[r2SCAN meta-GGA] GaInZnO4 (space group R3m), vacancy on the O sublattice, ordered cell, site: O (nearest neighbors 1 Ga, 3 In), charge state: 0 (remark: a lower structure may have been missed; this charge state may not be the stable one): distance of the 3 nearest-neighbour In atoms from the vacant lattice site = 2.14 Å, shortest vacancy–Ga distance = 2.20 Å